Relaxed structures from a DFT study of interstitial N at the C core of the basal 30° Shockley partial in SiC (P63mc)

They can include metastable forms and reference structures, such as a clean host or a free molecule. Learned potentials proposed many of the starting structures, and made any amorphous part.

The defect in the dipole's cell (C448NSi448, charge +1), relaxed in r2SCAN:
897
Lattice="19.1785 -20.1684 -0.681 18.2296 20.1684 0.7312 0 0 12.3107" pbc="T T T"
C 15.374 -0.331 0.032
C 19.047 -2.833 0.145
Si 20.815 -2.199 0.123
C 17.275 -17.958 0.195
Si 20.846 -17.337 0.203
C 15.555 -5.371 0.25
C 20.894 -5.354 0.234
Si 19.103 -4.728 0.217
C 13.722 -2.855 0.222
C 24.431 -2.8 0.178
Si 15.48 -2.219 0.155
Si 26.208 -2.137 0.192
C 10.1 -0.52 0.19
C 15.556 -15.434 0.284
C 20.897 -15.448 0.255
Si 19.12 -14.811 0.261
C 19.146 -12.916 0.289
C 24.511 -12.939 0.323
Si 15.587 -12.287 0.319
Si 20.93 -12.293 0.292
C 15.593 -10.402 0.315
C 20.934 -10.401 0.301
Si 17.369 -9.772 0.295
Si 22.715 -9.765 0.325
C 12.031 -7.886 0.339
C 17.359 -7.878 0.274
C 22.706 -7.863 0.316
Si 15.58 -7.258 0.284
Si 20.918 -7.245 0.279
Si 13.776 -4.751 0.281
Si 24.472 -4.696 0.274
C 13.808 -12.902 0.358
C 10.258 -10.387 0.417
C 26.29 -10.405 0.39
Si 12.037 -9.772 0.363
Si 10.254 -7.279 0.392
Si 26.284 -7.211 0.393
C 10.245 -5.396 0.387
C 26.279 -5.299 0.357
Si 10.211 -2.383 0.378
Si 28.072 -9.766 0.458
C 28.066 -7.855 0.48
Si 8.465 -4.8 0.494
Si 29.894 -4.697 0.544
C 8.45 -2.916 0.549
C 31.672 -5.349 0.598
C 29.94 -2.8 0.603
C 3.218 -2.849 0.665
Si 4.992 -2.229 0.652
Si 31.753 -2.19 0.69
C 5.1 -0.336 0.736
C 31.882 -0.296 0.837
Si 3.339 0.306 0.772
Si 35.423 0.321 0.842
Si 30.143 0.345 0.908
C 3.445 2.193 0.887
C 30.204 2.244 1.023
Si 7.107 2.745 1.006
Si 33.743 2.845 0.961
C 7.116 4.657 1.026
Si 5.322 5.322 0.981
Si 28.482 2.972 1.138
Si 10.705 5.306 1.149
Si 32.02 5.375 1.065
C 10.692 7.216 1.139
Si 7.116 7.86 1.051
C 8.945 2.11 1.168
C 28.493 4.828 1.158
Si 26.712 5.42 1.235
C 26.71 7.299 1.225
Si 12.475 7.857 1.214
Si 28.489 7.905 1.165
C 12.465 9.756 1.221
Si 24.927 10.398 1.218
C 24.929 12.283 1.211
C 24.999 2.253 1.31
Si 12.539 2.802 1.349
C 12.502 4.691 1.261
C 23.183 4.753 1.316
Si 16.077 5.349 1.327
Si 21.406 5.372 1.337
C 16.052 7.246 1.285
C 21.385 7.264 1.305
Si 17.828 7.875 1.303
Si 23.155 7.895 1.279
C 17.817 9.765 1.291
C 23.15 9.776 1.26
Si 14.249 10.392 1.264
Si 19.596 10.397 1.289
C 14.253 12.292 1.283
C 19.602 12.291 1.297
Si 12.472 12.925 1.25
Si 17.825 12.914 1.308
Si 23.155 12.9 1.263
C 17.851 14.804 1.34
C 23.17 14.785 1.295
Si 16.079 15.438 1.34
Si 21.405 15.425 1.335
Si 25.073 0.353 1.431
C 14.347 2.194 1.41
C 19.701 2.215 1.421
Si 17.914 2.835 1.419
Si 23.224 2.865 1.365
C 17.864 4.725 1.355
C 16.132 17.334 1.402
Si 17.92 17.962 1.421
C 23.342 -0.297 1.518
Si 19.794 0.32 1.523
C 18.007 19.857 1.502
C 12.716 -0.344 1.609
C 18.033 -0.32 1.558
Si 9.163 0.252 1.586
Si 14.47 0.3 1.553
C 19.941 -17.962 1.726
Si 18.172 -17.33 1.742
C 16.373 -2.839 1.707
C 21.728 -2.823 1.684
Si 18.138 -2.209 1.667
Si 23.5 -2.182 1.681
C 18.221 -15.441 1.794
Si 16.45 -14.805 1.822
Si 21.796 -14.814 1.804
C 16.474 -12.911 1.85
C 21.823 -12.918 1.831
Si 18.254 -12.29 1.832
C 18.26 -10.401 1.834
Si 20.039 -9.769 1.835
C 14.696 -7.882 1.833
C 20.028 -7.872 1.819
Si 18.244 -7.252 1.807
C 12.904 -5.388 1.842
C 18.217 -5.362 1.766
C 23.58 -5.335 1.814
Si 16.432 -4.735 1.773
Si 21.781 -4.718 1.767
C 27.206 -2.721 1.812
Si 12.836 -2.233 1.761
Si 12.926 -12.273 1.906
Si 23.61 -12.297 1.856
C 12.928 -10.393 1.896
C 23.612 -10.4 1.871
Si 14.705 -9.771 1.857
Si 25.395 -9.76 1.918
C 9.364 -7.884 1.946
C 25.388 -7.848 1.921
Si 12.92 -7.27 1.866
Si 23.597 -7.23 1.859
Si 11.131 -4.788 1.916
Si 27.19 -4.653 1.902
C 11.103 -2.908 1.9
Si 9.367 -9.768 1.963
Si 7.586 -7.28 2.013
Si 28.965 -7.221 2.036
C 7.588 -5.403 2.04
C 28.975 -5.316 2.051
Si 5.825 -4.761 2.103
Si 7.6 -2.25 2.141
Si 29.051 -2.158 2.142
Si 32.58 -4.721 2.161
C 5.844 -2.869 2.169
C 32.632 -2.824 2.228
Si 2.349 -2.212 2.22
Si 34.43 -2.2 2.268
C 2.441 -0.317 2.3
Si 0.677 0.317 2.321
Si 5.956 0.303 2.309
Si 27.635 0.55 2.344
C 7.641 -0.371 2.354
C 34.523 -0.306 2.368
Si 32.763 0.33 2.402
Si 4.346 2.828 2.45
C 29.275 -0.292 2.453
C 6.12 2.18 2.484
C 32.848 2.22 2.495
C 4.398 4.714 2.502
Si 31.095 2.862 2.563
C 31.128 4.751 2.61
Si 8.01 5.319 2.587
C 8.01 7.226 2.599
C 27.621 2.37 2.701
Si 9.832 2.811 2.717
C 9.81 4.693 2.682
Si 29.372 5.419 2.689
C 29.379 7.298 2.696
Si 9.796 7.855 2.669
C 9.789 9.758 2.688
C 25.817 9.782 2.75
Si 25.853 2.918 2.819
C 25.829 4.792 2.792
Si 13.396 5.333 2.811
Si 24.056 5.397 2.839
C 13.374 7.233 2.769
C 18.722 7.255 2.847
C 24.045 7.283 2.815
Si 15.155 7.868 2.813
Si 20.494 7.883 2.842
Si 25.82 7.904 2.77
C 15.144 9.76 2.808
C 20.486 9.769 2.826
Si 11.571 10.397 2.751
Si 16.925 10.394 2.828
Si 22.261 10.399 2.804
C 11.569 12.303 2.775
C 16.931 12.291 2.842
C 22.266 12.289 2.806
Si 15.152 12.917 2.831
Si 20.493 12.911 2.836
C 11.648 2.189 2.901
C 22.356 2.23 2.923
Si 15.236 2.825 2.946
Si 20.577 2.847 2.944
C 15.189 4.714 2.869
C 20.528 4.736 2.887
Si 18.747 5.361 2.885
C 15.177 14.809 2.863
C 20.515 14.8 2.869
Si 18.746 15.434 2.888
C 18.797 17.329 2.948
C 26.054 -0.247 2.985
Si 22.444 0.335 3.035
C 17.032 2.207 2.97
C 15.363 -0.327 3.122
C 20.696 -0.312 3.077
Si 11.823 0.303 3.146
Si 17.129 0.312 3.081
C 19.045 -2.834 3.218
Si 15.476 -2.216 3.238
Si 20.812 -2.199 3.199
C 10.134 -0.368 3.182
C 17.275 -17.957 3.271
Si 20.837 -17.332 3.281
C 20.892 -15.443 3.332
Si 19.116 -14.809 3.339
C 15.553 -5.369 3.328
C 20.893 -5.354 3.311
Si 19.102 -4.729 3.293
C 13.718 -2.849 3.308
C 24.447 -2.787 3.255
Si 26.235 -2.117 3.276
C 15.557 -15.433 3.36
C 13.809 -12.902 3.434
C 19.144 -12.914 3.367
C 24.502 -12.924 3.401
Si 15.587 -12.286 3.396
Si 20.928 -12.29 3.37
C 15.592 -10.4 3.393
C 20.933 -10.399 3.378
Si 12.037 -9.77 3.441
Si 17.369 -9.771 3.373
Si 22.715 -9.764 3.402
C 12.031 -7.884 3.417
C 17.358 -7.877 3.352
C 22.705 -7.864 3.393
Si 15.579 -7.257 3.362
Si 20.917 -7.245 3.356
C 26.281 -5.299 3.433
Si 13.774 -4.744 3.362
Si 24.478 -4.689 3.351
Si 10.202 -2.242 3.424
C 10.257 -10.386 3.493
C 26.289 -10.402 3.469
Si 28.071 -9.764 3.535
Si 10.254 -7.277 3.474
Si 26.285 -7.21 3.47
C 10.246 -5.396 3.472
C 28.067 -7.853 3.557
Si 8.477 -4.782 3.568
Si 29.892 -4.698 3.626
C 8.472 -2.904 3.627
C 31.672 -5.349 3.676
C 3.215 -2.847 3.747
C 29.936 -2.802 3.693
Si 4.987 -2.222 3.731
Si 31.748 -2.186 3.775
C 5.073 -0.328 3.839
C 31.862 -0.292 3.933
Si 3.322 0.313 3.863
Si 8.597 0.289 3.949
Si 35.425 0.322 3.917
Si 30.103 0.353 4.003
C 3.429 2.201 3.965
Si 33.743 2.847 4.038
C 30.207 2.241 4.107
Si 7.038 2.815 4.058
C 7.086 4.7 4.099
Si 5.301 5.346 4.057
Si 32.021 5.376 4.142
Si 7.112 7.865 4.13
C 8.828 2.161 4.158
Si 28.476 2.928 4.225
C 28.488 4.804 4.239
Si 10.71 5.323 4.241
C 10.695 7.227 4.225
Si 28.489 7.908 4.242
Si 26.714 5.415 4.313
C 26.711 7.296 4.302
Si 12.478 7.863 4.294
C 12.467 9.76 4.299
C 23.15 9.776 4.337
Si 14.25 10.394 4.341
Si 24.926 10.397 4.296
C 24.926 12.281 4.29
Si 12.472 12.926 4.328
Si 23.155 12.904 4.34
C 24.998 2.262 4.384
Si 12.541 2.806 4.443
Si 23.225 2.865 4.44
C 12.505 4.699 4.352
C 17.866 4.726 4.431
C 23.183 4.754 4.393
Si 16.08 5.352 4.404
Si 21.406 5.372 4.414
C 16.053 7.248 4.362
C 21.384 7.264 4.382
Si 17.829 7.876 4.38
Si 23.155 7.895 4.356
C 17.818 9.765 4.369
Si 19.596 10.397 4.367
C 14.253 12.294 4.361
C 19.602 12.291 4.374
Si 17.825 12.914 4.385
C 17.851 14.804 4.417
C 23.169 14.789 4.373
Si 16.079 15.438 4.417
Si 21.404 15.427 4.413
Si 25.112 0.37 4.491
C 14.348 2.196 4.498
C 19.705 2.216 4.497
Si 17.919 2.837 4.495
C 16.133 17.334 4.479
Si 17.92 17.963 4.497
C 18.047 -0.321 4.629
C 23.36 -0.289 4.578
Si 19.8 0.32 4.597
C 18.008 19.858 4.578
Si 18.144 -2.209 4.742
C 12.689 -0.344 4.734
Si 14.462 0.303 4.656
C 19.935 -17.96 4.806
Si 18.169 -17.329 4.821
C 18.221 -5.364 4.843
Si 16.438 -4.737 4.849
Si 21.782 -4.716 4.843
C 16.384 -2.843 4.779
C 21.73 -2.82 4.758
Si 23.504 -2.174 4.753
C 18.219 -15.44 4.873
Si 16.449 -14.805 4.9
Si 21.791 -14.812 4.882
C 16.473 -12.912 4.927
C 21.82 -12.916 4.909
Si 18.254 -12.29 4.909
Si 23.607 -12.292 4.936
C 18.261 -10.402 4.912
Si 14.703 -9.77 4.935
Si 20.04 -9.769 4.914
C 14.693 -7.878 4.911
C 20.029 -7.873 4.897
Si 12.914 -7.264 4.943
Si 18.246 -7.253 4.884
Si 23.597 -7.23 4.935
C 12.892 -5.375 4.92
C 23.581 -5.335 4.889
C 27.197 -2.73 4.894
Si 12.829 -2.226 4.85
Si 12.926 -12.274 4.983
C 12.928 -10.394 4.972
C 23.611 -10.396 4.95
Si 9.365 -9.773 5.039
Si 25.394 -9.758 4.997
C 9.361 -7.893 5.02
C 25.388 -7.847 4.999
Si 11.116 -4.753 4.992
Si 27.187 -4.657 4.981
C 11.067 -2.831 4.987
Si 7.586 -7.28 5.088
Si 28.964 -7.223 5.115
C 7.591 -5.4 5.112
C 28.972 -5.32 5.13
Si 5.828 -4.758 5.177
Si 32.582 -4.722 5.238
C 5.857 -2.863 5.246
Si 7.63 -2.267 5.205
Si 29.022 -2.147 5.221
C 32.637 -2.827 5.304
Si 2.341 -2.211 5.297
Si 34.433 -2.2 5.345
C 7.719 -0.372 5.405
C 2.425 -0.316 5.384
C 34.532 -0.305 5.443
Si 0.667 0.319 5.402
Si 5.966 0.3 5.394
C 29.163 -0.262 5.514
Si 32.776 0.332 5.471
Si 4.333 2.829 5.525
C 6.11 2.182 5.553
C 32.853 2.222 5.573
Si 31.099 2.864 5.638
C 4.393 4.717 5.579
C 9.795 4.656 5.742
C 31.13 4.753 5.687
Si 8.003 5.319 5.661
C 8.011 7.226 5.677
Si 9.795 7.861 5.748
C 27.592 2.373 5.774
Si 9.784 2.744 5.752
Si 29.374 5.421 5.758
C 13.379 7.239 5.848
C 29.379 7.299 5.769
Si 25.819 7.902 5.846
C 9.788 9.762 5.767
C 25.816 9.778 5.826
Si 11.571 10.398 5.829
Si 25.838 2.928 5.894
C 15.196 4.718 5.946
C 25.823 4.798 5.871
Si 13.405 5.341 5.887
Si 24.052 5.399 5.916
C 18.722 7.255 5.925
C 24.043 7.284 5.892
Si 15.158 7.871 5.891
Si 20.495 7.883 5.92
C 15.145 9.762 5.886
C 20.486 9.769 5.904
Si 16.926 10.395 5.906
Si 22.261 10.399 5.881
C 11.569 12.303 5.853
C 16.931 12.291 5.919
C 22.265 12.289 5.882
Si 15.152 12.917 5.909
Si 20.492 12.911 5.913
C 15.178 14.808 5.941
C 20.513 14.799 5.946
C 25.947 -0.284 6.041
C 11.609 2.143 5.975
C 17.042 2.208 6.045
C 22.36 2.23 6
Si 15.249 2.83 6.022
Si 20.58 2.847 6.022
C 20.529 4.735 5.965
Si 18.748 5.361 5.963
Si 18.744 15.434 5.966
C 18.792 17.329 6.026
Si 17.155 0.312 6.149
Si 22.456 0.335 6.105
Si 27.59 0.554 6.137
C 15.412 -0.333 6.182
C 20.704 -0.311 6.153
C 19.048 -2.833 6.296
C 24.43 -2.8 6.333
Si 15.495 -2.221 6.308
Si 20.816 -2.199 6.276
Si 26.207 -2.137 6.347
Si 11.801 0.258 6.313
C 17.275 -17.957 6.352
Si 20.836 -17.332 6.36
C 15.556 -15.434 6.439
C 20.892 -15.444 6.411
Si 19.116 -14.809 6.417
C 19.144 -12.914 6.445
Si 20.928 -12.291 6.449
C 17.362 -7.88 6.429
Si 15.584 -7.262 6.439
Si 20.918 -7.245 6.434
C 15.562 -5.376 6.404
C 20.895 -5.354 6.389
Si 13.785 -4.759 6.435
Si 19.104 -4.729 6.37
Si 24.472 -4.696 6.429
C 13.744 -2.867 6.373
C 13.808 -12.902 6.512
C 24.502 -12.926 6.478
Si 15.587 -12.288 6.473
C 15.594 -10.403 6.468
C 20.934 -10.4 6.457
C 26.289 -10.403 6.547
Si 12.038 -9.775 6.517
Si 17.371 -9.773 6.451
Si 22.715 -9.763 6.481
C 12.032 -7.891 6.493
C 22.706 -7.862 6.472
Si 10.253 -7.289 6.543
Si 26.284 -7.21 6.549
C 10.245 -5.413 6.542
C 26.279 -5.299 6.513
C 10.257 -10.389 6.57
Si 28.071 -9.764 6.615
C 28.066 -7.853 6.636
Si 8.474 -4.801 6.647
Si 10.236 -2.329 6.62
Si 29.894 -4.697 6.699
C 8.471 -2.917 6.714
C 31.672 -5.349 6.753
C 3.212 -2.848 6.82
C 29.94 -2.8 6.758
Si 4.98 -2.228 6.798
Si 31.753 -2.19 6.845
C 5.072 -0.332 6.911
Si 3.317 0.312 6.936
Si 8.591 0.254 6.934
C 31.882 -0.296 6.992
Si 35.422 0.321 6.999
C 3.429 2.199 7.044
Si 30.143 0.345 7.064
Si 7.034 2.805 7.125
Si 33.742 2.846 7.118
Si 5.301 5.343 7.134
C 10.216 -0.522 7.157
C 8.806 2.115 7.217
C 30.205 2.244 7.178
C 7.086 4.691 7.175
Si 32.02 5.375 7.221
Si 7.112 7.864 7.209
Si 28.482 2.972 7.293
C 28.493 4.828 7.313
Si 10.709 5.312 7.3
C 10.694 7.22 7.295
Si 28.489 7.904 7.319
C 12.508 4.694 7.415
Si 26.712 5.42 7.39
C 16.054 7.248 7.441
C 26.71 7.298 7.38
Si 12.477 7.861 7.37
Si 23.154 7.894 7.434
C 12.466 9.758 7.377
C 17.818 9.765 7.447
C 23.149 9.775 7.414
Si 14.25 10.393 7.419
Si 19.596 10.397 7.444
Si 24.925 10.395 7.373
C 14.253 12.293 7.438
C 24.926 12.279 7.365
Si 12.472 12.926 7.406
Si 23.155 12.902 7.416
C 23.169 14.79 7.447
C 24.999 2.253 7.465
Si 12.547 2.804 7.499
Si 23.224 2.864 7.521
C 17.867 4.726 7.51
C 23.183 4.753 7.471
Si 16.082 5.352 7.483
Si 21.406 5.371 7.492
C 21.385 7.264 7.46
Si 17.83 7.876 7.459
C 19.601 12.291 7.452
Si 17.825 12.914 7.463
C 17.85 14.804 7.495
Si 16.078 15.438 7.495
Si 21.402 15.425 7.488
Si 25.073 0.353 7.586
C 14.362 2.194 7.562
C 19.707 2.215 7.576
Si 17.922 2.837 7.574
C 16.131 17.334 7.558
Si 17.918 17.963 7.576
C 18.05 -0.32 7.711
C 23.341 -0.297 7.673
Si 14.544 0.3 7.706
Si 19.804 0.32 7.678
C 18.006 19.858 7.661
C 21.727 -2.823 7.839
Si 18.147 -2.209 7.821
Si 23.499 -2.181 7.836
C 12.849 -0.366 7.767
C 19.942 -17.962 7.887
Si 18.172 -17.33 7.9
C 18.223 -5.365 7.921
Si 16.44 -4.739 7.927
Si 21.781 -4.718 7.922
C 16.387 -2.844 7.86
Si 12.88 -2.262 7.915
C 18.222 -15.441 7.951
Si 16.45 -14.805 7.978
Si 21.797 -14.818 7.961
C 16.474 -12.912 8.005
C 21.823 -12.921 7.987
Si 18.255 -12.291 7.988
Si 23.609 -12.295 8.014
C 18.261 -10.403 7.99
C 23.611 -10.399 8.028
Si 14.709 -9.779 8.012
Si 20.04 -9.77 7.992
C 14.706 -7.894 7.988
C 20.03 -7.873 7.975
Si 12.931 -7.29 8.02
Si 18.247 -7.254 7.962
Si 23.597 -7.231 8.015
C 12.927 -5.421 7.995
C 23.58 -5.335 7.97
C 11.167 -3.01 8.049
C 27.206 -2.721 7.968
Si 12.926 -12.275 8.061
C 12.929 -10.396 8.05
Si 9.365 -9.775 8.117
Si 25.394 -9.76 8.075
C 9.362 -7.894 8.098
C 25.387 -7.849 8.078
Si 11.157 -4.843 8.064
Si 27.19 -4.653 8.058
Si 7.585 -7.288 8.164
Si 28.965 -7.222 8.192
C 7.585 -5.412 8.185
C 28.975 -5.316 8.207
Si 5.824 -4.767 8.252
Si 32.58 -4.721 8.316
C 5.843 -2.864 8.317
Si 7.596 -2.282 8.252
Si 29.051 -2.158 8.298
N 7.61 -0.404 8.313
C 32.632 -2.824 8.384
Si 2.344 -2.213 8.375
Si 34.43 -2.2 8.424
C 2.438 -0.318 8.466
C 34.522 -0.305 8.524
Si 0.675 0.317 8.482
Si 5.949 0.282 8.464
Si 27.635 0.55 8.499
C 29.275 -0.292 8.608
Si 32.763 0.33 8.558
C 6.128 2.152 8.627
Si 4.343 2.816 8.604
C 32.848 2.22 8.651
Si 31.095 2.862 8.719
C 4.401 4.705 8.657
Si 8.006 5.312 8.737
C 10.242 -0.5 8.815
Si 9.812 2.761 8.797
C 9.803 4.66 8.803
C 31.128 4.751 8.766
Si 29.372 5.419 8.844
C 8.011 7.22 8.753
Si 9.795 7.851 8.824
C 9.788 9.756 8.844
C 27.621 2.369 8.856
C 25.829 4.791 8.947
C 13.376 7.233 8.924
C 29.378 7.297 8.851
Si 25.819 7.902 8.925
C 25.816 9.778 8.904
Si 11.57 10.396 8.906
C 11.569 12.302 8.93
C 11.645 2.16 9.027
Si 25.853 2.918 8.975
C 15.193 4.716 9.024
C 20.528 4.736 9.043
Si 13.399 5.333 8.963
Si 18.748 5.361 9.041
Si 24.056 5.396 8.994
C 18.722 7.255 9.004
C 24.044 7.282 8.97
Si 15.156 7.868 8.969
Si 20.494 7.882 8.998
C 15.144 9.76 8.964
C 20.486 9.769 8.981
Si 16.925 10.394 8.984
Si 22.261 10.398 8.958
C 16.931 12.291 8.997
C 22.265 12.288 8.959
Si 15.151 12.916 8.987
Si 20.492 12.91 8.991
C 15.177 14.808 9.019
C 20.513 14.799 9.023
Si 18.745 15.434 9.043
C 26.053 -0.247 9.14
C 17.041 2.207 9.124
C 22.357 2.23 9.079
Si 15.246 2.827 9.097
Si 20.579 2.847 9.101
C 18.794 17.329 9.104
C 20.697 -0.311 9.236
Si 11.878 0.27 9.205
Si 17.157 0.312 9.24
Si 22.445 0.335 9.193
C 15.411 -0.332 9.277
C 17.275 -17.957 9.428
Si 20.847 -17.338 9.441
Si 19.104 -4.729 9.45
C 19.047 -2.834 9.377
C 24.446 -2.787 9.41
Si 15.499 -2.221 9.393
Si 20.813 -2.199 9.356
Si 26.235 -2.117 9.431
C 15.557 -15.434 9.516
C 20.899 -15.45 9.49
Si 19.12 -14.812 9.496
C 19.146 -12.917 9.523
Si 20.931 -12.295 9.527
C 15.594 -10.405 9.55
C 20.934 -10.403 9.535
Si 17.371 -9.774 9.529
C 17.363 -7.881 9.508
C 22.705 -7.865 9.55
Si 15.585 -7.264 9.517
Si 20.918 -7.245 9.512
C 15.566 -5.378 9.484
C 20.894 -5.354 9.468
Si 13.789 -4.764 9.514
Si 24.478 -4.689 9.506
C 13.751 -2.871 9.462
Si 10.251 -2.317 9.508
C 13.809 -12.902 9.59
C 24.505 -12.933 9.555
Si 15.588 -12.289 9.552
C 10.257 -10.388 9.649
C 26.29 -10.407 9.625
Si 12.038 -9.777 9.597
Si 22.715 -9.766 9.56
C 12.033 -7.894 9.572
Si 10.252 -7.297 9.628
Si 26.284 -7.211 9.626
C 10.246 -5.425 9.62
C 26.281 -5.299 9.588
Si 28.071 -9.767 9.691
C 28.066 -7.855 9.713
Si 8.479 -4.802 9.703
C 8.478 -2.908 9.739
C 31.672 -5.349 9.832
Si 29.892 -4.698 9.782
C 29.936 -2.802 9.848
Si 8.81 0.292 9.795
C 3.213 -2.85 9.898
Si 4.984 -2.237 9.884
Si 31.748 -2.186 9.93
C 5.111 -0.347 9.995
Si 3.341 0.304 10.02
C 31.862 -0.292 10.089
Si 35.424 0.321 10.074
C 3.449 2.189 10.127
Si 30.103 0.353 10.159
C 8.844 2.152 10.247
Si 7.068 2.785 10.196
Si 33.743 2.846 10.194
Si 5.312 5.333 10.212
C 30.207 2.242 10.262
C 7.094 4.679 10.251
Si 32.021 5.375 10.298
Si 7.114 7.857 10.287
Si 28.476 2.928 10.38
C 28.488 4.804 10.395
Si 10.703 5.293 10.383
C 10.691 7.208 10.375
Si 12.474 7.855 10.448
Si 28.488 7.906 10.397
C 24.927 12.278 10.444
C 24.998 2.262 10.54
C 12.504 4.688 10.496
C 23.183 4.754 10.549
Si 26.714 5.415 10.468
C 16.053 7.247 10.519
C 21.384 7.264 10.538
C 26.711 7.295 10.457
Si 17.829 7.876 10.536
Si 23.154 7.894 10.511
C 12.464 9.754 10.454
C 17.818 9.765 10.524
C 23.149 9.775 10.492
Si 14.249 10.391 10.497
Si 19.596 10.396 10.522
Si 24.926 10.395 10.451
C 14.252 12.292 10.516
C 19.602 12.291 10.53
Si 12.471 12.925 10.484
Si 17.825 12.913 10.54
Si 23.154 12.899 10.493
C 23.167 14.785 10.522
Si 25.112 0.37 10.648
C 14.351 2.19 10.639
Si 12.542 2.797 10.573
Si 23.225 2.865 10.596
C 17.866 4.726 10.588
Si 16.079 5.351 10.561
Si 21.406 5.372 10.57
C 17.851 14.804 10.573
Si 16.079 15.438 10.573
Si 21.401 15.423 10.566
C 16.132 17.333 10.634
C 23.36 -0.289 10.735
C 19.705 2.216 10.655
Si 17.919 2.837 10.653
Si 17.92 17.962 10.653
C 18.007 19.857 10.736
C 12.713 -0.363 10.812
C 18.049 -0.321 10.796
Si 14.478 0.298 10.777
Si 19.801 0.32 10.76
C 16.386 -2.844 10.943
C 21.73 -2.82 10.915
Si 18.146 -2.209 10.903
Si 23.504 -2.174 10.909
C 19.942 -17.964 10.962
Si 18.172 -17.331 10.976
C 18.222 -15.442 11.028
Si 21.805 -14.825 11.04
Si 18.247 -7.253 11.04
C 18.222 -5.364 11.001
C 23.581 -5.335 11.044
Si 16.439 -4.738 11.007
Si 21.782 -4.717 10.999
C 27.197 -2.731 11.049
Si 12.839 -2.249 10.98
Si 16.45 -14.806 11.056
C 16.474 -12.913 11.084
C 21.827 -12.925 11.065
Si 12.926 -12.274 11.139
Si 18.255 -12.292 11.066
Si 23.613 -12.3 11.092
C 12.929 -10.395 11.129
C 18.261 -10.403 11.068
C 23.613 -10.402 11.106
Si 14.705 -9.773 11.09
Si 20.04 -9.77 11.069
C 14.697 -7.883 11.066
C 20.029 -7.874 11.053
Si 12.919 -7.273 11.098
Si 23.597 -7.231 11.091
C 12.903 -5.39 11.072
Si 11.128 -4.785 11.127
Si 27.188 -4.657 11.136
C 11.086 -2.885 11.097
Si 9.365 -9.775 11.198
Si 25.395 -9.761 11.152
C 9.362 -7.894 11.18
C 25.388 -7.849 11.154
Si 7.588 -7.283 11.242
Si 28.964 -7.224 11.27
C 7.592 -5.4 11.26
C 28.972 -5.321 11.286
Si 5.821 -4.777 11.331
Si 7.611 -2.348 11.324
C 7.773 -0.457 11.281
Si 32.582 -4.722 11.393
C 5.842 -2.887 11.392
Si 29.022 -2.147 11.377
C 32.637 -2.827 11.459
Si 2.345 -2.215 11.454
Si 34.433 -2.201 11.5
C 2.436 -0.32 11.536
C 9.178 -0.21 11.476
Si 6.047 0.267 11.54
C 34.531 -0.306 11.599
Si 0.674 0.315 11.556
Si 32.775 0.331 11.627
C 29.163 -0.261 11.669
C 6.183 2.143 11.717
C 32.852 2.221 11.728
Si 4.374 2.803 11.689
C 4.414 4.695 11.736
Si 31.099 2.864 11.793
C 31.13 4.753 11.843
Si 8.011 5.297 11.817
C 8.012 7.212 11.832
C 27.592 2.373 11.929
Si 9.815 2.703 11.914
C 9.799 4.628 11.897
Si 29.374 5.421 11.913
C 29.379 7.299 11.926
Si 9.794 7.851 11.901
C 9.787 9.755 11.92
Si 25.838 2.929 12.05
C 25.823 4.799 12.027
Si 13.398 5.333 12.04
C 13.376 7.233 12.001
C 24.043 7.284 12.048
Si 15.156 7.868 12.046
Si 25.819 7.902 12.002
C 15.144 9.76 12.041
C 25.816 9.778 11.982
Si 11.57 10.394 11.984
Si 22.261 10.398 12.037
C 11.569 12.301 12.008
C 22.266 12.288 12.038
C 11.639 2.137 12.109
C 15.19 4.713 12.1
C 20.529 4.735 12.121
Si 18.747 5.36 12.119
Si 24.052 5.399 12.072
C 18.722 7.255 12.081
Si 20.494 7.882 12.075
C 20.486 9.769 12.059
Si 16.925 10.394 12.061
C 16.931 12.291 12.075
Si 15.152 12.915 12.064
Si 20.492 12.91 12.069
C 15.178 14.807 12.096
C 20.515 14.799 12.102
Si 18.745 15.433 12.121
C 25.948 -0.284 12.196
C 17.033 2.206 12.201
C 22.359 2.23 12.157
Si 15.239 2.824 12.175
Si 20.578 2.847 12.179
C 18.795 17.328 12.182
C 20.703 -0.311 12.313
Si 11.829 0.253 12.326
Si 17.135 0.311 12.31
Si 22.456 0.335 12.263
Si 27.59 0.554 12.293
